Computed values

Formula & Space group & System & experiment & Method & Remark & Result \\
\hline
GaS(001) surface & Pnnm & 10.9 Å slab & - & DFT-PBEsol & - & surface energy γ 0.65 J/m^2 \\
Fe2ZnAl & P4/mmm & neutral Zn vacancy, 32-atom cell, from the pure elements & - & DFT (r2SCAN) & - & E_f 1.45 eV \\
AgZnPO₄ & I4̄ & - & - & WC & - & G_H 18.83 GPa; Hill-averaged Young's modulus 52.61 GPa; elastic stiffness c11 114.8 GPa; elastic stiffness c12 71.04 GPa; elastic stiffness c13 76.94 GPa; elastic stiffness c33 90.51 GPa \\
Hf₃Co₃Ga & Cmcm & Sn_Ga, 1 out of 6 & - & r²SCAN+SOC & doubtful: it includes the strain energy of another functional's geometry & energy of substitution 0.82 eV \\
MgLa₃Al & Cmcm & - & - & DFT-PBEsol & - & min. optical phonon freq. at Γ (imag. as negative) 36.49 cm⁻¹ \\
Ti₂SnPtS₈ & P3m1 & V_Ti× (site 1 of 2), 36 atoms per supercell & - & SOGGA11-X & doubtful: the moment doesn't fit the electron count, so bands are partly filled on this k-mesh & computed widest DOS gap near the Fermi level E_F 0.403 eV; computed energy of the lowest unoccupied state relative to the highest occupied state 0.000 eV; total magnetization of the cell 0.500 μB; largest single-site spin moment (m_max) 0.082 μB \\
Au₂SiTe₄(101) surface & I4̄2m & 15.6 Å slab & - & vdW-DF3-opt2 & - & average DOS within approximately ±0.2 eV of the Fermi level 0.610 states/eV per atom \\
InAl3As4 & I212121 & neutral Al vacancy (site 1 of 3), 32-atom cell & - & r²SCAN+D3(BJ)-ATM & - & computed widest DOS gap near the Fermi level E_F 1.400 eV; computed energy of the lowest unoccupied state relative to the highest occupied state 0.000 eV \\
LaScTiIr2 & I-4m2 & Hf substituting for Sc, 1 in 5 & - & PET-OMAD-S (machine-learned potential) & - & energy of substitution -0.04 eV \\
Ba3Ag2Sn2 & - & (001) film, about 8 Å thick (on the ordered crystal's own axes), with Si for the outermost Sn & - & DFT-PBEsol & - & work function φ 2.37 eV \\
BeHg₆Te₇ & R3 & Cd_Hg (site 1 of 2), 1 out of 12 & - & SevenNet-l3i5 (machine-learned potential) & - & energy of substitution -0.59 eV \\
Li₂BaSiTe₄ & I4̄2m & - & - & r²SCAN+SOC & - & hole conductivity effective mass (directional harmonic mean) 0.550 m0 \\
HfTi₂N₃ & P4/nmm & Ti_Hf×, 48-atom host supercell, chemical potentials taken from the elemental phases & - & PET-OMAD-S (machine-learned potential) & - & E_f -0.17 eV \\
MoGe₅N₈ & Pm & dopant pair: middle & - & MS0 & doubtful: it includes the strain energy of another functional's geometry & pair interaction energy (negative = attractive) -0.264 eV \\
ordered Rb₀.₅K₀.₅CO & Cmcm & - & - & SevenNet-0 (machine-learned potential) & - & G_H 10.50 GPa; Hill-averaged Young's modulus 26.07 GPa; Γ-point frequency of the computational cell's topmost phonon branch 2285 cm⁻¹; Hill-averaged Poisson ratio 0.241; v_L (polycrystal) 3.645 km/s; transverse elastic wave velocity in the polycrystal 2.129 km/s \\
RhBiS₂ & R3̄m & - & - & hybrid DFT (HSE06) & - & average DOS within approximately ±0.4 eV of the Fermi level 0.128 states/eV per atom; G_H 24.88 GPa; Hill-averaged Young's modulus 68.69 GPa; elastic stiffness c11 147.2 GPa; elastic stiffness c12 72.17 GPa; elastic stiffness c13 51.73 GPa \\
KBO2 & R-3c & neutral O vacancy (6-fold site), 48-atom cell, from the pure elements & - & r²SCAN+D4 & - & E_f 6.62 eV \\
WSi₂C₃(100) surface & I4̄m2 & 9.3 Å slab & - & DFT (r2SCAN) & - & average DOS within approximately ±0.2 eV of the Fermi level 0.254 states/eV per atom \\
Be₂Hf & Cmmm & - & Be2Hf (P6/mmm): density = 8.322 g/cm³ (X-ray density) & DFT (r2SCAN) & - & a-axis lattice constant 3.776 Å; lattice parameter b 6.540 Å; c lattice constant 3.173 Å; theoretical density 8.330 g/cm^3; average nearest-neighbor distance 2.351 Å; Hf–neighbour distance averaged over the 12 closest atoms 2.696 Å \\
ordered TiTa₀.₅Nb₀.₅C & P3m1 & - & - & optB88-vdW & doubtful: it includes the strain energy of another functional's geometry & formation energy from the elements -0.64 eV atom⁻¹ \\
ordered CaGa₂.₅Al₁.₅ & P4̄m2 & V_Ca×, 30 atoms per supercell & - & DFT (r2SCAN) & - & average DOS within approximately ±0.4 eV of the Fermi level 0.246 states/eV per atom \\
Ti₆Ge₂Si & P31m & V_Ge×, 54 atoms per supercell & - & HISS & - & average DOS within approximately ±0.4 eV of the Fermi level 0.463 states/eV per atom \\
TiV₆Mn₂(100) surface & C2/m & 17.6 Å slab & - & DFT (r2SCAN) & - & average DOS within approximately ±0.2 eV of the Fermi level 1.064 states/eV per atom \\
SrLaCu₂As₂ & P3̄m1 & Ba_Sr, 1 out of 4 & - & hybrid DFT (HSE06) & - & energy of substitution 0.20 eV \\
SrWO₄(010) surface & Cmc2₁ & 14.5 Å slab & - & DFT (r2SCAN) & - & CBM depth below vacuum 3.96 eV \\
SrZnOTe & P6₃mc & - & - & SevenNet-0 (machine-learned potential) & - & elastic stiffness c44 20.03 GPa; Hill-averaged Poisson ratio 0.321; v_L (polycrystal) 3.798 km/s; transverse elastic wave velocity in the polycrystal 1.948 km/s; elastic Debye temperature θ_D 224.7 K \\
InAl₅P₂As₄ & Pm & Oᵢ×, 24 atoms per supercell & - & r²SCAN0 & - & computed widest DOS gap near the Fermi level E_F 2.830 eV; computed energy of the lowest unoccupied state relative to the highest occupied state 2.830 eV \\
NbMoAlC & P6₃mc & - & - & mBEEF & - & average DOS within approximately ±0.4 eV of the Fermi level 0.442 states/eV per atom \\
Ca₂BiSbO₆ & R3 & Pb_Bi, 1 out of 4 & - & TASK & - & computed widest DOS gap near the Fermi level E_F 2.509 eV; computed energy of the lowest unoccupied state relative to the highest occupied state 0.384 eV \\
HgSnS(112̄0) surface & P3m1 & 9.9 Å slab & - & HSE12 & - & computed energy gap 1.63 eV \\
K2NiF4-type Ca₂SiO₄(100) surface & - & 8.9 Å slab & - & SG4 & - & surface energy γ 1.24 J/m^2 \\
SrCa₂N₂ & P3̄m1 & - & - & DFT (r2SCAN) & - & computed E_g (direct) 2.227 eV \\